DFT-r2SCAN run on GeGaF5 (C2/c, No. 15) (remark: doubtful: it includes the strain energy of another functional's geometry) finished: energy of formation = -2.56 eV per atom
OFR2 run on VTiSe3Te (Cm, No. 8) (remark: doubtful: it includes the strain energy of another functional's geometry) finished: energy of formation = -0.90 eV per atom
SG4 run on Cd2HgZn2Te5 (R3m, No. 160), 10% unlike-species pairs, R3m ordering (remark: doubtful: it includes the strain energy of another functional's geometry) finished: energy of formation = -0.27 eV per atom
PET-OMat-S (machine-learned potential) run on Lu6In2N (Fm-3m) finished: energy of formation = -0.65 eV per atom
DFT-r2SCAN run on Ca2PtNi3P4 (P-4m2, No. 115) (remark: doubtful: it includes the strain energy of another functional's geometry) finished: energy of formation = -0.88 eV per atom
DFT-PBEsol run on LuNiPd3In (R3m, No. 160) finished: energy of formation = -0.59 eV per atom
DFT-r2SCAN run on Mg7Sn (P-6m2, No. 187) finished: energy of formation = -0.04 eV per atom
DFT-r2SCAN run on ScPd5As (P4/mmm) finished: energy of formation = -0.75 eV per atom